When ScSbO₃ (No. 148) is calculated with diffusion Monte Carlo on cohesion (with LDA's fixed nodes, against r2SCAN+rVV10), the DMC correction to the cohesive energy is -0.19 eV atom⁻¹. We ran diffusion Monte Carlo on cohesion (with LDA's fixed nodes, against r2SCAN+rVV10) on Rb₄AsBr₃ (No. 4) and found that its DMC correction to the cohesive energy is -0.03 eV atom⁻¹. We ran diffusion Monte Carlo on cohesion (with LDA's fixed nodes, against r2SCAN+rVV10) on antifluorite Be₂C and found that its DMC correction to the cohesive energy is -0.39 eV atom⁻¹.